formula; space group; case; method; remark; substitution energy [eV]
MgCd2Se3; P1; Cl_Se center (site 1 of 6), 1/12 substitution; GGA-PBEsol; -; 0.5
YBiO3; C2/c; As_Bi center, 1/8 substitution; LDA; doubtful: it includes the strain energy of another functional's geometry; 0.2